Relaxed structures from a DFT study of a Si vacancy near the interface of Al2O3 on Si(001)

They can include metastable forms and reference structures, such as a clean host or a free molecule. Learned potentials proposed many of the starting structures, and made any amorphous part.

A periodic cell (Al54H4O93Si103), relaxed in r2SCAN:
254
Lattice="10.8885 0 0 0 10.8885 0 0.0498 0.3116 31.9149" pbc="T T T"
O 10.013 1.806 0.016
O 1.384 4.273 0.059
O 4.138 7.203 0.073
Si 5.933 9.933 0.336
Si 0.107 5.232 0.542
Si 5.132 5.973 0.527
Si 10.789 0.511 0.632
Si 7.939 8.688 0.591
Si 2.564 3.272 0.671
Si 3.029 8.265 0.651
Si 7.574 2.577 1.276
Si 1.326 6.992 1.75
Si 6.877 6.992 1.826
Si 9.56 9.834 1.845
Si 1.512 1.598 1.936
Si 9.452 4.062 1.936
Si 4.071 4.479 1.966
Si 4.284 9.699 2.009
Si 5.711 3.11 2.929
Si 8.213 0.514 2.953
Si 0.091 8.445 3.131
Si 2.948 0.306 3.231
Si 8.315 5.69 3.194
Si 0.094 2.926 3.309
Si 2.708 5.806 3.286
Si 5.633 8.364 3.335
Si 4.364 1.722 4.444
Si 6.9 4.384 4.538
Si 9.645 7.102 4.541
Si 1.495 9.792 4.505
Si 6.974 9.922 4.476
Si 9.579 1.59 4.582
Si 1.43 4.365 4.61
Si 4.154 7.081 4.631
Si 0.102 0.233 5.887
Si 5.582 0.307 5.89
Si 2.89 2.997 5.854
Si 8.247 3.002 5.914
Si 5.529 5.699 5.932
Si 2.808 8.458 5.946
Si 8.294 8.504 5.868
Si 0.077 5.729 5.95
Si 1.486 1.622 7.22
Si 6.908 7.109 7.236
Si 6.92 1.633 7.304
Si 4.188 4.336 7.287
Si 9.607 4.354 7.291
Si 1.464 7.074 7.307
Si 4.189 9.826 7.264
Si 9.662 9.782 7.287
Si 2.804 0.258 8.632
Si 8.296 0.253 8.645
Si 0.104 2.967 8.615
Si 2.829 5.69 8.648
Si 8.249 5.728 8.631
Si 5.539 8.437 8.627
Si 5.534 2.984 8.652
Si 0.101 8.425 8.663
Si 4.166 1.61 9.988
Si 9.64 1.607 10.033
Si 1.454 4.323 9.992
Si 6.9 4.347 10.005
Si 4.197 7.047 10.014
Si 9.615 7.076 10.006
Si 1.451 9.779 10.033
Si 6.924 9.772 9.998
Si 5.561 0.266 11.323
Si 0.082 5.694 11.331
Si 0.08 0.226 11.43
Si 2.79 2.934 11.354
Si 8.229 2.958 11.381
Si 5.579 5.702 11.4
Si 2.807 8.384 11.372
Si 8.255 8.404 11.402
Si 4.23 9.765 12.64
Si 4.207 4.261 12.665
Si 9.584 4.368 12.681
Si 1.425 7.011 12.74
Si 1.448 1.595 12.779
Si 6.874 1.573 12.789
Si 6.947 7.039 12.823
Si 9.57 9.758 12.816
Si 2.894 0.17 14.035
Si 10.875 3.004 14.036
Si 2.851 5.587 13.984
Si 5.488 2.932 14.145
Si 0.028 8.337 14.137
Si 5.561 8.48 14.075
Si 8.181 0.217 14.236
Si 8.305 5.631 14.208
Si 4.184 7.028 15.245
Si 1.478 4.242 15.35
Si 1.484 9.723 15.342
Si 4.132 1.534 15.544
Si 9.526 1.712 15.502
Si 6.868 4.244 15.535
Si 9.636 6.995 15.663
Si 6.803 9.737 15.686
Si 0.491 0.646 16.378
Si 2.179 2.326 16.562
Si 5.717 5.953 16.637
Si 2.699 8.176 16.611
Si 0.543 5.839 16.754
Si 8.005 8.146 17.006
Si 5.608 0.462 17.076
Si 7.976 2.749 17.052
O 1.594 7.055 17.134
O 6.872 6.967 17.262
O 6.98 1.404 17.506
H 0.183 0.346 17.808
H 4.935 5.41 17.767
O 3.599 8.73 17.821
O 2.167 2.363 18.23
O 0.451 5.063 18.2
O 8.539 8.769 18.39
O 8.31 3.335 18.498
O 5.2 0.376 18.715
Al 1.591 0.832 19.276
Al 1.029 3.611 19.251
O 1.441 10.011 19.297
Al 7.02 0.863 19.407
Al 3.72 8.228 19.468
O 8.777 0.581 19.611
O 2.462 4.639 19.649
O 5.415 7.561 19.641
O 0.329 2.028 19.698
O 5.364 4.657 19.846
Al 1.135 6.022 19.787
O 7.891 5.568 19.892
Al 8.632 9.608 19.946
O 2.227 7.45 20.01
Al 6.225 6.095 20.091
O 10.666 7.178 20.127
Al 7.637 3.731 20.173
O 6.572 2.261 20.327
O 6.893 10.134 20.308
Al 0.829 8.755 20.378
Al 4.431 11.08 20.407
O 2.879 1.026 20.499
Al 9.827 1.554 20.649
Al 3.869 4.378 20.621
O 0.212 4.648 20.567
Al 9.1 6.583 20.736
O 4.273 9.384 20.686
O 10.136 9.586 20.845
Al 6.009 8.695 20.97
O 8.044 8.063 21.103
O 9.061 3.08 21.194
O 4.111 2.98 21.671
O 6.093 6.53 21.838
O 5.215 0.683 21.932
O 10.592 0.878 22.068
Al 2.773 1.853 22.072
Al 5.833 2.448 22.089
O 6.912 3.996 22.078
O 3.382 5.437 22.058
O 1.345 9.154 22.143
Al 10.423 4.37 22.16
O 9.066 5.636 22.265
O 1.497 3.078 22.393
Al 10.606 9.978 22.555
O 6.186 9.083 22.745
Al 4.636 6.401 22.799
O 7.345 1.61 22.93
Al 8.168 8.385 22.917
Al 6.639 10.877 22.94
Al 8.308 3.056 23.001
Al 2.154 4.585 23.035
O 0.696 5.542 23.078
Al 7.196 5.511 23.13
O 9.959 8.236 23.213
O 2.134 0.842 23.349
O 3.951 7.903 23.272
O 8.313 10.155 23.299
Al 2.385 8.683 23.44
Al 0.393 1.743 23.547
O 10.049 3.113 23.479
O 5.275 2.665 24.02
O 5.459 5.503 24.04
Al 10.85 6.906 23.979
O 7.632 7.084 23.994
O 7.916 4.274 24.333
Al 4.941 9.116 24.291
O 10.702 10.765 24.273
O 2.963 4.072 24.501
O 5.706 10.76 24.528
O 1.417 7.757 24.605
O 3.165 9.692 24.729
Al 4.736 4.135 24.768
Al 9.088 10.439 24.89
Al 2.109 0.354 25.104
Al 5.055 1.353 25.14
O 1.01 1.975 25.33
O 10.224 6.036 25.393
Al 8.824 4.961 25.633
O 5.667 8.195 25.645
O 3.415 1.474 25.714
Al 7.362 7.593 25.685
O 8.496 8.99 25.746
Al 2.303 3.045 25.899
O 8.537 0.583 26.239
Al 1.925 8.341 26.241
O 1.358 10.125 26.441
O 7.673 5.999 26.479
O 5.843 1.931 26.635
O 4.493 4.255 26.553
O 1.804 4.781 26.67
O 3.406 7.316 26.752
O 9.764 4.113 26.882
Al 0.221 5.639 26.97
Al 3.373 5.598 27.114
O 0.727 7.419 27.223
Al 7.321 1.285 27.264
Al 5.117 7.977 27.389
Al 8.175 9.626 27.419
O 7.185 8.162 27.708
O 2.748 2.788 27.76
Al 4.725 2.784 27.779
Al 0.337 10.805 27.758
O 9.882 9.63 28.018
Al 9.552 2.881 28.086
Al 7.537 6.447 28.221
O 6.97 10.746 28.207
O 5.582 6.415 28.262
O 4.556 9.307 28.292
O 10.563 1.465 28.381
O 7.863 2.48 28.404
Al 10.583 8.027 28.542
O 9.348 6.787 28.584
O 0.438 5.142 28.737
O 4.386 1.241 28.842
Al 1.855 4.12 28.834
O 3.286 5.183 28.893
O 1.763 10.853 28.895
Al 2.644 1.463 28.982
Al 5.35 10.608 29.02
O 5.572 3.644 29.12
O 7.855 5.099 29.422
Al 4.976 5.289 29.464
O 9.774 3.461 29.749
Al 9.725 5.317 29.67
O 1.604 2.65 29.896
Al 7.251 3.475 29.859
O 0.558 8.47 29.92
Al 10.807 2.076 30.282
Al 1.38 9.867 30.348
O 5.653 10.569 30.752
O 0.43 0.337 31.015
O 5.541 5.56 31.055
H 8.379 8.625 31.115
O 10.176 5.991 31.199
O 2.682 9.616 31.412
H 3.444 3.041 31.474
O 7.261 2.914 31.578

A periodic cell (Al54H4O93Si103, charge +2), relaxed in r2SCAN:
254
Lattice="10.8885 0 0 0 10.8885 0 0.0498 0.3116 31.9149" pbc="T T T"
O 10.043 1.903 0.003
O 1.557 4.306 0.066
O 4.203 7.224 0.131
Si 0.352 5.358 0.487
Si 5.182 5.962 0.505
Si 10.766 0.587 0.629
Si 2.634 3.211 0.696
Si 3.234 8.42 0.673
Si 7.817 8.89 0.795
Si 6.519 10.796 1.553
Si 6.864 7.011 1.842
Si 1.511 7.086 1.766
Si 9.65 9.801 1.908
Si 1.541 1.552 1.962
Si 4.144 4.418 1.976
Si 4.441 9.796 2.147
Si 9.931 4.417 2.191
Si 8.252 5.662 3.214
Si 0.137 8.38 3.186
Si 8.171 0.096 3.304
Si 2.893 0.21 3.322
Si 2.711 5.718 3.321
Si 0.108 2.785 3.384
Si 5.39 3.099 3.412
Si 5.569 8.226 3.438
Si 6.924 4.312 4.637
Si 9.651 7.036 4.597
Si 1.458 9.725 4.606
Si 9.484 1.54 4.661
Si 4.188 1.574 4.697
Si 1.423 4.295 4.676
Si 4.105 6.968 4.723
Si 6.911 9.629 4.751
Si 0.03 0.16 5.954
Si 5.539 0.175 6.039
Si 2.779 2.926 6.044
Si 8.216 2.937 6.043
Si 5.493 5.619 6.033
Si 0.053 5.65 6.01
Si 2.77 8.378 6.031
Si 8.292 8.307 6.064
Si 1.389 1.523 7.341
Si 6.882 1.543 7.397
Si 4.161 4.253 7.386
Si 9.596 4.281 7.382
Si 1.434 6.993 7.379
Si 6.883 6.961 7.388
Si 4.145 9.712 7.383
Si 9.639 9.697 7.383
Si 2.753 0.166 8.72
Si 8.266 0.168 8.731
Si 0.051 2.891 8.727
Si 5.502 2.893 8.744
Si 2.799 5.623 8.733
Si 0.081 8.346 8.747
Si 5.507 8.339 8.731
Si 8.231 5.612 8.756
Si 4.122 1.528 10.055
Si 9.594 1.528 10.122
Si 6.869 4.246 10.099
Si 1.424 4.252 10.063
Si 4.163 6.967 10.103
Si 9.587 7.006 10.081
Si 1.418 9.697 10.12
Si 6.891 9.695 10.073
Si 5.526 0.196 11.388
Si 2.759 2.865 11.417
Si 0.057 5.633 11.399
Si 0.047 0.153 11.504
Si 8.192 2.871 11.473
Si 5.554 5.626 11.474
Si 2.78 8.316 11.455
Si 8.23 8.341 11.47
Si 4.177 4.19 12.715
Si 9.552 4.309 12.73
Si 4.197 9.706 12.701
Si 1.418 1.532 12.831
Si 1.394 6.95 12.803
Si 6.835 1.499 12.857
Si 6.919 6.981 12.875
Si 9.537 9.699 12.876
Si 2.831 5.53 14.031
Si 10.851 2.951 14.078
Si 5.542 8.435 14.128
Si 2.862 11.004 14.092
Si 5.455 2.874 14.196
Si 10.887 8.286 14.192
Si 8.155 0.158 14.295
Si 8.281 5.583 14.254
Si 4.155 6.985 15.269
Si 1.453 4.195 15.375
Si 1.438 9.687 15.39
Si 9.497 1.671 15.528
Si 4.103 1.485 15.581
Si 6.831 4.209 15.552
Si 9.606 6.95 15.697
Si 6.775 9.696 15.732
Si 0.446 0.608 16.436
Si 2.152 2.285 16.592
Si 2.676 8.146 16.639
Si 5.686 5.918 16.665
Si 0.522 5.806 16.771
Si 7.983 8.11 17.047
Si 5.594 0.439 17.114
Si 7.954 2.735 17.06
O 1.576 7.019 17.155
O 6.857 6.92 17.277
O 6.967 1.391 17.509
H 4.886 5.377 17.778
O 3.618 8.722 17.797
H 0.113 0.321 17.858
O 2.18 2.352 18.246
O 0.425 5.025 18.197
O 8.539 8.764 18.4
O 8.3 3.364 18.475
O 5.191 0.371 18.733
O 1.506 10.017 19.247
Al 1.62 0.839 19.304
Al 1.051 3.618 19.271
Al 7.031 0.885 19.424
Al 3.758 8.256 19.459
O 8.791 0.617 19.604
O 2.494 4.668 19.583
O 5.463 7.621 19.579
O 0.355 2.033 19.725
O 5.425 4.708 19.8
O 7.929 5.626 19.845
Al 1.169 6.048 19.751
Al 8.661 9.647 19.945
Al 6.268 6.159 20.035
O 2.264 7.466 19.977
O 10.698 7.214 20.073
Al 7.632 3.786 20.152
O 6.584 2.301 20.305
Al 0.873 8.777 20.339
O 6.912 10.165 20.304
Al 4.451 11.073 20.43
O 2.908 1.027 20.503
Al 3.912 4.43 20.551
O 0.265 4.687 20.562
Al 9.826 1.593 20.659
Al 9.123 6.654 20.688
O 4.301 9.379 20.712
O 10.2 9.65 20.799
Al 6.051 8.704 20.976
O 8.089 8.127 21.077
O 9.068 3.137 21.155
O 4.152 3.032 21.581
O 6.116 6.631 21.781
O 5.24 0.721 21.927
Al 2.849 1.908 22.04
O 6.93 4.06 22.043
O 3.415 5.495 21.984
O 10.562 0.933 22.114
Al 5.855 2.493 22.053
Al 10.405 4.482 22.121
O 1.402 9.174 22.091
O 9.062 5.714 22.218
O 1.55 3.126 22.332
Al 10.683 10.007 22.523
Al 4.659 6.46 22.743
O 6.252 9.133 22.743
O 7.364 1.674 22.906
Al 2.166 4.663 22.949
Al 8.209 8.45 22.892
Al 6.692 10.928 22.94
Al 8.33 3.117 22.973
O 0.714 5.621 23.02
Al 7.223 5.575 23.095
O 9.996 8.278 23.152
O 2.162 0.917 23.292
O 3.99 7.951 23.262
O 8.392 10.218 23.273
Al 0.474 1.921 23.431
O 10.082 3.235 23.415
Al 2.42 8.728 23.415
O 5.221 2.701 23.922
Al 10.893 6.979 23.941
O 5.484 5.548 23.972
O 7.669 7.146 23.97
O 7.937 4.339 24.305
Al 4.966 9.165 24.276
O 10.903 10.636 24.27
O 2.949 4.137 24.419
O 5.716 10.809 24.502
O 1.458 7.799 24.587
Al 4.722 4.185 24.674
O 3.166 9.752 24.699
Al 9.233 10.482 24.833
Al 1.984 0.373 25.022
Al 4.95 1.38 25.025
O 0.952 2.06 25.233
O 10.239 6.151 25.351
Al 8.863 5.047 25.582
O 5.709 8.251 25.634
O 3.335 1.528 25.657
Al 7.407 7.669 25.651
O 8.532 9.095 25.746
Al 2.259 3.11 25.808
O 8.721 0.83 25.962
Al 1.95 8.4 26.219
O 5.803 1.974 26.474
O 4.468 4.319 26.452
O 7.733 6.087 26.466
O 1.393 10.166 26.469
O 1.81 4.868 26.583
O 3.434 7.383 26.731
O 9.881 4.213 26.79
Al 7.379 1.372 26.885
Al 0.248 5.706 26.913
Al 3.366 5.656 27.039
O 0.754 7.477 27.227
Al 5.133 8.032 27.362
Al 8.231 9.629 27.432
Al 4.685 2.836 27.601
O 2.677 2.857 27.686
O 7.223 8.229 27.733
Al 0.384 10.809 27.777
Al 9.661 2.889 27.887
O 7.043 10.876 27.921
O 7.931 2.625 27.958
O 9.915 9.665 28.06
Al 7.572 6.529 28.204
O 4.611 9.393 28.241
O 10.627 1.486 28.335
O 5.617 6.495 28.253
Al 10.641 8.056 28.58
O 4.368 1.329 28.682
O 0.455 5.186 28.709
O 9.373 6.856 28.655
Al 1.87 4.17 28.789
O 3.296 5.234 28.827
Al 5.431 10.759 28.776
Al 2.633 1.524 28.9
O 5.576 3.725 28.882
O 1.79 10.891 28.935
Al 7.285 3.492 29.374
O 7.864 5.146 29.357
Al 4.987 5.326 29.387
O 9.731 3.45 29.603
Al 9.744 5.319 29.634
O 1.617 2.703 29.878
O 0.623 8.498 29.967
Al 10.801 2.13 30.229
Al 1.429 9.914 30.386
O 5.946 10.938 30.456
O 7.155 2.482 30.814
O 0.403 0.355 31.041
O 5.464 5.505 31.037
O 10.253 5.883 31.219
H 7.992 9.04 31.235
Si 6.569 1.147 31.381
O 2.758 9.713 31.447
H 3.494 2.905 31.524

A periodic cell (Al54H4O93Si103, net moment 2 μB), relaxed in r2SCAN:
254
Lattice="10.8885 0 0 0 10.8885 0 0.0498 0.3116 31.9149" pbc="T T T"
O 1.527 4.281 0.055
O 4.195 7.192 0.143
Si 0.303 5.324 0.521
Si 5.173 5.933 0.54
Si 10.767 0.545 0.644
Si 2.616 3.214 0.729
Si 3.223 8.385 0.698
Si 7.803 8.861 0.819
Si 6.52 10.783 1.582
Si 1.491 7.059 1.773
Si 6.855 6.984 1.881
Si 9.649 9.765 1.916
Si 1.507 1.558 1.987
Si 9.752 4.281 2.035
Si 4.133 4.404 2.015
Si 4.425 9.79 2.156
Si 8.283 5.645 3.222
Si 0.135 8.354 3.199
Si 8.186 0.09 3.302
Si 2.886 0.218 3.335
Si 5.474 2.998 3.313
Si 2.709 5.709 3.326
Si 0.088 2.855 3.372
Si 5.562 8.229 3.454
Si 9.501 1.556 4.643
Si 6.9 4.31 4.614
Si 9.627 7.023 4.602
Si 1.451 9.72 4.609
Si 4.193 1.596 4.69
Si 1.427 4.272 4.687
Si 4.095 6.966 4.735
Si 6.919 9.63 4.758
Si 0.03 0.17 5.95
Si 5.535 0.184 6.027
Si 2.798 2.925 6.043
Si 8.207 2.94 6.018
Si 0.058 5.646 6.003
Si 5.511 5.614 6.019
Si 2.769 8.379 6.037
Si 8.301 8.314 6.072
Si 1.392 1.536 7.34
Si 6.883 1.551 7.392
Si 4.17 4.262 7.388
Si 9.588 4.284 7.37
Si 1.424 6.995 7.382
Si 6.875 6.97 7.386
Si 4.144 9.722 7.381
Si 9.635 9.714 7.387
Si 2.753 0.176 8.716
Si 8.261 0.183 8.732
Si 0.047 2.897 8.72
Si 5.506 2.905 8.741
Si 2.803 5.627 8.725
Si 8.228 5.617 8.745
Si 5.509 8.349 8.729
Si 0.08 8.357 8.745
Si 4.124 1.537 10.054
Si 9.592 1.54 10.124
Si 1.422 4.26 10.059
Si 6.874 4.253 10.101
Si 4.16 6.975 10.101
Si 9.584 7.013 10.077
Si 1.419 9.705 10.12
Si 6.888 9.706 10.076
Si 5.527 0.207 11.387
Si 2.758 2.873 11.41
Si 0.058 5.641 11.393
Si 2.78 8.322 11.449
Si 0.049 0.163 11.499
Si 8.194 2.882 11.474
Si 5.555 5.635 11.466
Si 8.227 8.346 11.465
Si 4.178 4.199 12.711
Si 9.555 4.318 12.734
Si 4.198 9.712 12.7
Si 1.419 1.541 12.832
Si 1.395 6.958 12.802
Si 6.838 1.507 12.859
Si 6.918 6.988 12.877
Si 9.537 9.704 12.873
Si 2.834 5.539 14.02
Si 10.855 2.961 14.074
Si 5.54 8.44 14.121
Si 2.863 11.009 14.085
Si 5.456 2.882 14.187
Si 10.887 8.294 14.187
Si 8.158 0.164 14.292
Si 8.281 5.59 14.251
Si 4.154 6.993 15.272
Si 1.456 4.209 15.373
Si 1.442 9.691 15.392
Si 9.503 1.678 15.532
Si 4.107 1.49 15.577
Si 6.831 4.213 15.555
Si 9.605 6.958 15.701
Si 6.777 9.696 15.732
Si 0.462 0.624 16.425
Si 2.163 2.3 16.579
Si 2.675 8.149 16.633
Si 5.686 5.922 16.656
Si 0.523 5.814 16.762
Si 7.979 8.111 17.041
Si 5.597 0.438 17.099
Si 7.957 2.739 17.051
O 1.578 7.024 17.179
O 6.854 6.918 17.299
O 6.969 1.392 17.514
H 4.881 5.385 17.769
O 3.61 8.729 17.803
H 0.148 0.35 17.857
O 2.182 2.362 18.243
O 0.426 5.032 18.198
O 8.529 8.759 18.407
O 8.296 3.358 18.479
O 5.197 0.372 18.732
Al 1.613 0.845 19.28
Al 1.059 3.622 19.253
O 1.504 10.021 19.262
Al 7.028 0.887 19.408
Al 3.748 8.262 19.458
O 8.789 0.615 19.603
O 2.503 4.673 19.576
O 5.451 7.621 19.593
O 0.354 2.042 19.716
Al 1.168 6.051 19.731
O 5.439 4.701 19.807
O 7.933 5.624 19.848
Al 8.657 9.646 19.941
Al 6.273 6.163 20.025
O 2.261 7.468 19.991
Al 7.626 3.784 20.143
O 10.697 7.213 20.074
O 6.584 2.296 20.307
Al 0.87 8.776 20.342
O 6.912 10.17 20.314
Al 4.448 11.081 20.416
O 2.903 1.033 20.492
Al 3.917 4.429 20.544
Al 9.827 1.598 20.645
O 0.278 4.688 20.561
Al 9.124 6.652 20.688
O 4.296 9.388 20.71
O 10.191 9.64 20.802
Al 6.043 8.711 20.973
O 8.085 8.121 21.081
O 9.069 3.14 21.153
O 4.148 3.032 21.581
O 6.119 6.619 21.781
O 5.232 0.721 21.924
Al 2.842 1.905 22.033
O 6.931 4.055 22.044
O 3.418 5.493 21.978
O 10.568 0.931 22.094
Al 5.854 2.49 22.05
Al 10.411 4.468 22.116
O 1.397 9.179 22.095
O 9.07 5.71 22.218
O 1.54 3.116 22.326
Al 10.673 10.009 22.519
Al 4.66 6.455 22.74
O 6.242 9.13 22.743
O 7.367 1.667 22.895
Al 2.169 4.651 22.937
Al 8.21 8.444 22.892
Al 6.686 10.925 22.926
Al 8.33 3.112 22.968
O 0.717 5.61 23.025
Al 7.224 5.571 23.092
O 9.997 8.275 23.157
O 2.171 0.914 23.296
O 3.987 7.946 23.26
O 8.387 10.213 23.257
Al 0.468 1.897 23.439
O 10.081 3.22 23.415
Al 2.421 8.733 23.413
O 5.237 2.698 23.922
Al 10.894 6.971 23.941
O 5.484 5.545 23.972
O 7.667 7.144 23.97
O 7.939 4.334 24.3
Al 4.969 9.164 24.274
O 10.88 10.668 24.257
O 2.964 4.108 24.39
O 5.719 10.81 24.498
O 1.458 7.803 24.581
Al 4.724 4.18 24.671
O 3.177 9.757 24.692
Al 9.213 10.5 24.823
Al 2.012 0.387 25.036
Al 4.968 1.384 25.034
O 0.972 2.059 25.235
O 10.229 6.143 25.345
Al 8.863 5.033 25.584
O 5.706 8.243 25.629
O 3.354 1.538 25.674
Al 7.406 7.664 25.656
O 8.518 9.108 25.731
Al 2.261 3.133 25.814
O 8.703 0.859 25.931
Al 1.948 8.391 26.218
O 4.456 4.319 26.446
O 5.818 1.992 26.476
O 1.815 4.894 26.497
O 7.724 6.07 26.458
O 1.396 10.161 26.458
O 3.434 7.38 26.736
O 9.884 4.195 26.783
Al 7.389 1.383 26.898
Al 0.256 5.685 26.901
Al 3.345 5.65 27.044
O 0.753 7.463 27.206
Al 5.132 8.024 27.362
Al 8.229 9.621 27.427
Al 4.683 2.844 27.602
O 2.661 2.886 27.703
O 7.234 8.21 27.711
Al 0.397 10.789 27.791
Al 9.676 2.888 27.911
O 7.049 10.871 27.909
O 7.943 2.622 27.984
O 9.914 9.651 28.034
Al 7.579 6.509 28.201
O 4.63 9.401 28.222
O 10.624 1.463 28.336
O 5.621 6.494 28.259
O 9.385 6.833 28.62
Al 10.642 8.043 28.561
O 4.37 1.333 28.661
O 0.479 5.166 28.681
O 3.292 5.239 28.833
Al 5.44 10.765 28.785
Al 2.637 1.524 28.901
O 5.571 3.738 28.877
Al 1.879 4.159 28.894
O 1.814 10.884 28.924
Al 7.27 3.489 29.396
O 7.881 5.131 29.351
Al 4.985 5.337 29.41
O 9.776 3.447 29.612
Al 9.767 5.313 29.642
O 1.621 2.669 29.902
O 0.652 8.513 29.907
Al 10.801 2.087 30.253
Al 1.468 9.9 30.391
O 5.957 10.951 30.45
O 7.14 2.475 30.818
O 0.451 0.329 31.049
O 5.478 5.504 31.045
O 10.308 5.937 31.172
H 7.978 9.012 31.255
Si 6.576 1.137 31.413
O 2.8 9.665 31.427
H 3.479 2.906 31.552
O 10.037 2.12 31.886
